Computed values

[r2SCAN] Ta4Pt5Zn in P4/mmm, tetragonal: reflectance (450 nm) = 55 %, reflectance (550 nm) = 60 %, reflectance (633 nm) = 62 %, reflectance (650 nm) = 62 %
[r2SCAN] Hf4NiPd in P4/mcc, tetragonal: mean Bader charge (Hf) = 0.82 e, mean Bader charge (Ni) = -1.71 e, mean Bader charge (Pd) = -1.56 e
[r2SCAN] NaRhSe2 in P-3m1, trigonal: electron mass (in the ab plane) = 0.30 m_e, electron mass (along c) = 0.45 m_e
[r2SCAN] Ca3Ni2Sn4 in C2/m, monoclinic: mean interband ε2 from 800 to 2500 nm = 23
[r2SCAN] Mg8Zn2Sn in C2/m, monoclinic: interband ε2 (0.5 eV) = 98, interband ε2 (0.75 eV) = 51, interband ε2 (1 eV) = 48, interband ε2 (1.25 eV) = 59, interband ε2 (1.5 eV) = 48, interband ε2 (2 eV) = 27
[GW (G0W0 from r2SCAN)] Ba3MgGe2O8 in P-3m1, trigonal: calculated least direct gap = 6.91 eV, quasiparticle weight at valence top = 0.77, quasiparticle weight at conduction bottom = 0.84, calculated band gap with spin-orbit coupling = 6.76 eV, calculated least direct gap with spin-orbit coupling = 6.87 eV
[r2SCAN] Y2Ru2Ga2C in C2/m (remark: metallic, and in good metals electrons carry most of the heat): bulk over shear modulus = 2.09, longitudinal sound speed = 5.11 km/s, transverse sound speed = 2.76 km/s, mean sound speed = 3.08 km/s, Debye temperature = 352 K, minimum lattice thermal conductivity = 0.87 W/(m K)
[r2SCAN] KAg(NO3)2 in P2_1/c, monoclinic: formation energy = -0.68 eV/atom